monoclinic SrPtAuBi2 (space group No. 11) was studied in r²SCAN+rVV10, where its interband ε2 (3 eV) equals 13 and its interband ε2 (5 eV) equals 7.1. Within DFT-r2SCAN, monoclinic Y2CrN4 (space group No. 11) is found to have a nearest neighbours (Cr–N) of 1.70 Å and a nearest neighbours (Y–N) of 2.33 Å. Within r²SCAN+rVV10, Ba2ZnHfSe5 (space group Cmc21) is found to have an elastic constant (C44) of 18.2 GPa, an elastic constant (C55) of 35.2 GPa and an elastic constant (C66) of 30.6 GPa. hexagonal Sm3CuSiS7 (space group No. 173) was studied in DFT-r2SCAN, where its elastic constant (C11) equals 132 GPa, its elastic constant (C12) equals 42.6 GPa, its elastic constant (C13) equals 52.4 GPa, its elastic constant (C33) equals 109 GPa and its elastic constant (C44) equals 39.4 GPa. Within r²SCAN+rVV10, Na2LaInI6 (space group R3) is found to have a field gradient Vzz (La) of 0.131 ×10²¹ V/m², a field gradient's asymmetry (La) of 0.00, a quadrupole coupling size (La) of 0.652 MHz, a highest NQR line (La) of 0.140 MHz, a field gradient Vzz (In) of 1.27 ×10²¹ V/m² and a field gradient's asymmetry (In) of 0.00. Within DFT-r2SCAN, La2Pt3Ga4Sn (space group P-4m2) is found to have an absorption of a small sphere in water (400 to 700 nm) of 18 μm²/μm³ and an absorption of a small sphere in water (700 to 1350 nm) of 6.1 μm²/μm³. Within DFT-r2SCAN, Pt2Zn2Ga (space group P-3m1) is found to have a states at Fermi level with spin-orbit coupling of 0.41 per eV per atom. Sr3PdCu (space group P21/m) was studied in DFT-r2SCAN, where its unscreened plasma energy of free electrons equals 3.17 eV, its least unscreened plasma energy over polarisations equals 2.81 eV, its lowest plasmon equals 6.83 eV, its plasmonic quality −ε1/ε2 at 633 nm equals 0.53, its sunlight absorbed by an opaque piece equals 45 % and its daylight through a 10 nm film equals 46 %. Within r²SCAN+U, Ag3Ni2RhO6 (space group C2/m) is found to have a states at the Fermi level of 0.34 per eV per atom. Within DFT-r2SCAN, hexagonal Ba2BiRuO6 (space group No. 194) is found to have a net magnetic moment of 0.00 μB per atom. Mg6ZnAl (space group P-6m2) was studied in DFT-r2SCAN, where its elastic constant (C11) equals 80.4 GPa, its elastic constant (C12) equals 35.3 GPa, its elastic constant (C13) equals 27.6 GPa, its elastic constant (C33) equals 88.2 GPa and its elastic constant (C44) equals 18.6 GPa. monoclinic Tl2AcPuS4 (space group No. 10) was studied in r²SCAN+rVV10, where its mean electron effective mass equals 3.90 electron masses. Within DFT-r2SCAN, CaFe2Al3 (space group Cmcm) is found to have a mean Bader basin volume (Ca) of 15.1 Å³, a mean Bader basin volume (Fe) of 23.0 Å³ and a mean Bader basin volume (Al) of 14.8 Å³. triclinic Ni7(PO4)6 (space group No. 2) was studied in r²SCAN+U, where its states at the Fermi level per eV per atom of its element (Ni 3d) equals 0.24, its states at the Fermi level per eV per atom of its element (P 3p) equals 0.007 and its states at the Fermi level per eV per atom of its element (O 2p) equals 0.31. triclinic C10H12CoNO7P (space group No. 2) was studied in r²SCAN+rVV10, where its elastic constant (C45) equals -7.7 GPa, its elastic constant (C46) equals -0.1 GPa and its elastic constant (C56) equals 2.0 GPa. Within DFT-r2SCAN, tetragonal Y4Rh2Zn (space group No. 123) is found to have a colour CIELAB (L*) of 71, a colour CIELAB (a*) of 15, a colour CIELAB (b*) of 3 and a colour CIELAB (C*) of 15.